DFT results

With GGA-PBEsol, we obtain for ordered LaNiGe₀.₅Si₀.₅ [P6̄m2] an elastic stiffness coefficient c33 of 126.6 GPa, an elastic stiffness coefficient c44 of 32.37 GPa, a Poisson's ratio (Hill) of 0.366, an aggregate compressional wave velocity V_P of 4.464 km s⁻¹, a transverse sound velocity v_t of the polycrystalline aggregate of 2.054 km s⁻¹ and a Debye temperature from elastic wave velocities of 253.0 K.

Calculations on ordered Hf₀.₅Zr₀.₅Au [P4mm] with GGA-PBEsol yield an elastic stiffness coefficient c33 of 222.3 GPa, an elastic stiffness coefficient c44 of 88.23 GPa, a Poisson's ratio (Hill) of 0.305, an aggregate compressional wave velocity V_P of 4.084 km s⁻¹, a transverse sound velocity v_t of the polycrystalline aggregate of 2.163 km s⁻¹ and a Debye temperature from elastic wave velocities of 269.3 K.

Calculations on intermetallic SrMg₃La₂ [P4/mmm] with GGA-PBEsol yield an elastic stiffness coefficient c33 of 41.15 GPa, an elastic stiffness coefficient c44 of 30.93 GPa, a Poisson's ratio (Hill) of 0.243, an aggregate compressional wave velocity V_P of 3.771 km s⁻¹, a transverse sound velocity v_t of the polycrystalline aggregate of 2.197 km s⁻¹ and a Debye temperature from elastic wave velocities of 229.7 K.

With GGA-PBEsol, we obtain for the calcium aluminum nitride Ca₄Al₂N [I4₁/amd] an elastic stiffness coefficient c33 of 75.87 GPa, an elastic stiffness coefficient c44 of 40.72 GPa, a Poisson's ratio (Hill) of 0.206, an aggregate compressional wave velocity V_P of 6.452 km s⁻¹, a transverse sound velocity v_t of the polycrystalline aggregate of 3.926 km s⁻¹ and a Debye temperature from elastic wave velocities of 452.3 K.

Calculations on the cesium rubidium silver arsenide Cs₂RbAg₃As₂ [R3̄m] with GGA-PBEsol yield an elastic stiffness coefficient c33 of 42.39 GPa, an elastic stiffness coefficient c44 of 7.00 GPa, a maximum phonon frequency at Γ (simulation cell) of 233.8 cm⁻¹, a mixing enthalpy with respect to R3̄m Cs₃Ag₃As₂ and R3̄m Rb₃Ag₃As₂ of 19.99 meV per atom, a Poisson's ratio (Hill) of 0.367 and an aggregate compressional wave velocity V_P of 2.359 km s⁻¹.

Calculations on intermetallic Ta₂NiAl₃ [P6₃/mmc] with GGA-PBEsol yield an elastic stiffness coefficient c33 of 363.8 GPa, an elastic stiffness coefficient c44 of 122.0 GPa, a Poisson's ratio (Hill) of 0.218, an aggregate compressional wave velocity V_P of 6.009 km s⁻¹, a transverse sound velocity v_t of the polycrystalline aggregate of 3.607 km s⁻¹ and a Debye temperature from elastic wave velocities of 487.5 K.

With GGA-PBEsol, we obtain for ordered Mg₀.₄Zn₀.₆S₀.₈Se₀.₂ [I4̄m2] an elastic stiffness coefficient c33 of 90.70 GPa, an elastic stiffness coefficient c44 of 29.36 GPa, a Poisson's ratio (Hill) of 0.339, an aggregate compressional wave velocity V_P of 5.274 km s⁻¹, a transverse sound velocity v_t of the polycrystalline aggregate of 2.605 km s⁻¹ and a Debye temperature from elastic wave velocities of 315.1 K.

With GGA-PBEsol, we obtain for the titanium vanadium carbide TiV₂C₂ [R3̄m] an elastic stiffness coefficient c33 of 469.6 GPa, an elastic stiffness coefficient c44 of 113.6 GPa, a Poisson's ratio (Hill) of 0.253, an aggregate compressional wave velocity V_P of 8.757 km s⁻¹, a transverse sound velocity v_t of the polycrystalline aggregate of 5.034 km s⁻¹ and a Debye temperature from elastic wave velocities of 763.8 K.

With GGA-PBEsol, we obtain for intermetallic TaPt₈ [I4/mmm] an elastic stiffness coefficient c33 of 384.2 GPa, an elastic stiffness coefficient c44 of 126.5 GPa, a Poisson's ratio (Hill) of 0.345, an aggregate compressional wave velocity V_P of 4.453 km s⁻¹, a transverse sound velocity v_t of the polycrystalline aggregate of 2.167 km s⁻¹ and a Debye temperature from elastic wave velocities of 292.9 K.

With GGA-PBEsol, we obtain for intermetallic Y₅AgIn₄ [P4/mmm] an elastic stiffness coefficient c33 of 81.94 GPa, an elastic stiffness coefficient c44 of 48.27 GPa, a Poisson's ratio (Hill) of 0.310, an aggregate compressional wave velocity V_P of 3.951 km s⁻¹, a transverse sound velocity v_t of the polycrystalline aggregate of 2.071 km s⁻¹ and a Debye temperature from elastic wave velocities of 236.0 K.

With r2SCAN meta-GGA, we obtain for ordered Hf₀.₇₅Zr₀.₂₅IrSb [P4̄2m] an elastic stiffness coefficient c33 of 246.8 GPa, an elastic stiffness coefficient c44 of 64.31 GPa, a mixing enthalpy with respect to P4̄2m HfIrSb and P4̄2m ZrIrSb of 14.64 meV per atom, a Poisson's ratio (Hill) of 0.308, an aggregate compressional wave velocity V_P of 4.487 km s⁻¹ and a transverse sound velocity v_t of the polycrystalline aggregate of 2.365 km s⁻¹.

With GGA-PBEsol, we obtain for ordered ScSe₀.₅S₀.₅ [P6₃/mmc] an elastic stiffness coefficient c33 of 178.2 GPa, an elastic stiffness coefficient c44 of 89.37 GPa, a Poisson's ratio (Hill) of 0.253, an aggregate compressional wave velocity V_P of 6.313 km s⁻¹, a transverse sound velocity v_t of the polycrystalline aggregate of 3.632 km s⁻¹ and a Debye temperature from elastic wave velocities of 456.2 K.

With r2SCAN+D3(BJ), we obtain for Sb₄TeSe₃Br₄ [P3m1] an elastic stiffness coefficient c33 of 25.07 GPa, an elastic stiffness coefficient c44 of 9.23 GPa, a mixing enthalpy with respect to P3m1 SbTeBr and P3m1 SbSeBr of 1.853 meV per atom and a Poisson's ratio (Hill) of 0.273.

Calculations on intermetallic YTaAl [P4/nmm] with GGA-PBEsol yield an elastic stiffness coefficient c33 of 140.3 GPa, an elastic stiffness coefficient c44 of 42.70 GPa and a Poisson's ratio (Hill) of 0.355.

With GGA-PBEsol, we obtain for intermetallic CdSnBi₂ [I4̄2d] an elastic stiffness coefficient c33 of 47.20 GPa, an elastic stiffness coefficient c44 of 16.48 GPa, a Poisson's ratio (Hill) of 0.352, an aggregate compressional wave velocity V_P of 2.713 km s⁻¹, a transverse sound velocity v_t of the polycrystalline aggregate of 1.298 km s⁻¹ and a Debye temperature from elastic wave velocities of 129.8 K.

With GGA-PBEsol, we obtain for intermetallic IrCu₃ [P6₃/mmc] an elastic stiffness coefficient c33 of 355.9 GPa, an elastic stiffness coefficient c44 of 41.31 GPa, a Poisson's ratio (Hill) of 0.413, an aggregate compressional wave velocity V_P of 4.488 km s⁻¹, a transverse sound velocity v_t of the polycrystalline aggregate of 1.725 km s⁻¹ and a Debye temperature from elastic wave velocities of 253.6 K.

With HSE06 hybrid DFT, we obtain for the niobium tungsten aluminum nitride NbW₃Al₂N₆ [R3] an elastic stiffness coefficient c33 of 590.0 GPa, an elastic stiffness coefficient c44 of 17.74 GPa and a Poisson's ratio (Hill) of 0.397.

Calculations on the hafnium tantalum carbide Hf₃Ta₄C₇ [R3̄m] with GGA-PBEsol yield an elastic stiffness coefficient c33 of 550.1 GPa, an elastic stiffness coefficient c44 of 245.0 GPa and a Poisson's ratio (Hill) of 0.210.

Calculations on V3Te2 [I4/mmm] with rVV10 yield an elastic stiffness coefficient c33 of 68.38 GPa, an elastic stiffness coefficient c44 of 9.73 GPa and a Poisson's ratio (Hill) of 0.307.

Calculations on Sn5Te7 [P-3m1] with DFT-LDA yield an elastic stiffness coefficient c33 of 46.17 GPa, an elastic stiffness coefficient c44 of 9.23 GPa and a Poisson's ratio (Hill) of 0.400.

With HSE06 hybrid DFT, we obtain for intermetallic CaNb₂Ru₃ [P4/mmm] an elastic stiffness coefficient c33 of 235.0 GPa, an elastic stiffness coefficient c44 of 66.32 GPa, a Poisson's ratio (Hill) of 0.256, an aggregate compressional wave velocity V_P of 5.574 km s⁻¹, a transverse sound velocity v_t of the polycrystalline aggregate of 3.194 km s⁻¹ and a Debye temperature from elastic wave velocities of 409.9 K.

With GGA-PBEsol, we obtain for the hafnium nickel silicide Hf₂NiSi₂ [P4/mbm] an elastic stiffness coefficient c33 of 269.6 GPa, an elastic stiffness coefficient c44 of 135.4 GPa, a maximum phonon frequency at Γ (simulation cell) of 454.0 cm⁻¹, a Poisson's ratio (Hill) of 0.257, an aggregate compressional wave velocity V_P of 5.441 km s⁻¹ and a transverse sound velocity v_t of the polycrystalline aggregate of 3.110 km s⁻¹.

With GGA-PBEsol, we obtain for the nickel hafnium germanide Ni₂HfGe₂ [P4/nmm] an elastic stiffness coefficient c33 of 221.9 GPa, an elastic stiffness coefficient c44 of 50.71 GPa, a Poisson's ratio (Hill) of 0.348, an aggregate compressional wave velocity V_P of 4.774 km s⁻¹, a transverse sound velocity v_t of the polycrystalline aggregate of 2.305 km s⁻¹ and a Debye temperature from elastic wave velocities of 318.0 K.

With GGA-PBEsol, we obtain for intermetallic PdCoIn₄ [P4/mmm] an elastic stiffness coefficient c33 of 140.0 GPa, an elastic stiffness coefficient c44 of 33.20 GPa, a Poisson's ratio (Hill) of 0.343, an aggregate compressional wave velocity V_P of 4.059 km s⁻¹, a transverse sound velocity v_t of the polycrystalline aggregate of 1.984 km s⁻¹ and a Debye temperature from elastic wave velocities of 243.7 K.